DFT results

Task: estimate the r2SCAN result for an H atom (neighbours Ga at 1.62 Å (which has 4 O), Zn at 1.66 Å (3 O); nearest O at 2.45 and 2.62 Å) at an O vacancy holding one H (charge -1; as H on metal; the missing O was bonded to 1 In, 1 Ga and 2 Zn; nearest metals Ga at 1.8 Å, Zn at 1.8 Å, In at 2.4 Å, Zn at 2.4 Å and Ga at 2.6 Å) in In-Ga-Zn oxide (amorphous, 3:2:1 metal atomic ratio) (remark: such values missed their lab check, which had only other elements; a learned potential made the glass; it may ionize in a larger cell; metals trap two of the electrons, and in HSE06 such forms are almost never as stable as charge +1).
Answer: quadrupole coupling C_Q of ²H 0.091 MHz and field-gradient asymmetry η 0.24